HfZrTiSe6, neutral V_Zr in a sheet, 36-atom supercell by GGA-PBE => WF 5.90 eV
RuNi (R-3m), (10-10) surface, 4.5 Å film by r2SCAN meta-GGA => WF 4.73 eV
zinc-blende CoN, (110)-oriented surface, thickness t = 4.5 Å by GGA-PBE => WF 5.05 eV
TiSn3S7Se, Sb_Sn (next to 5 S and 1 Se) in a sheet, 11.1% Sb doping by r2SCAN meta-GGA => WF 5.94 eV
monoclinic Ag3O4 (P21/c), (010)-oriented surface, thickness t = 13.8 Å by PBE+D3(BJ) => WF 6.10 eV
fcc Ir (Fm-3m), (001)-oriented surface, thickness t = 15.3 Å by vdW-DF-C09 => WF 5.24 eV; vs experiment: work function 5.67 eV (fcc, single crystal, (001) face)
tetragonal W4BO (I-4m2), (100)-oriented surface, thickness t = 4.4 Å by RPBE => WF 3.90 eV
tetragonal Au (I4/mmm), (001)-oriented surface, thickness t = 5.7 Å by DFT-LDA => WF 5.20 eV; vs experiment: Au (fcc, Fm-3m): work function 5.47 eV (single crystal, (001) face)